At the r2SCAN level, the Li-Zr-Ir-Sn compound LiZrIrSn (F$\bar{4}$3m) (remark: without LO-TO splitting) shows a highest Γ-point phonon frequency of 376 cm-1. At the PBEsol level, cadmium zinc tin antimonide (CdZnSn$_{2}$Sb$_{4}$) (I$\bar{4}$) shows a formation energy from the elements of 0.00 eV atom⁻¹. At the HSE06 level, the Ta-Mo compound TaMo$_{5}$ (Cmmm) (ε$_{biax}$ = +2% in the (001) plane) (remark: without LO-TO splitting) shows a highest Γ-point phonon frequency of 278 cm-1. At the SevenNet-l3i5+D3(BJ) (machine-learned potential) level, lead hafnium titanium oxide (Pb$_{2}$HfTiO$_{6}$) (Imm2) shows a bulk modulus B$_{0}$ of 112 GPa.